TiW<sub>2</sub> in I4/mmm, (110) facet, slab thickness = 11.1 Å
functional: DFT-LDA
density of electronic states g(E) within roughly 0.2 eV on either side of the Fermi level: 0.938 states/eV per atom

rhombohedral BiFeO3 in R3c, Mo substituting for Fe, 1 in 6
functional: DFT (PBEsol)
remark: doubtful: the moment doesn't fit the electron count, so bands are partly filled on this k-mesh
total spin magnetic moment of the cell: 2.68 μ_B
maximum local spin moment: 3.517 μ_B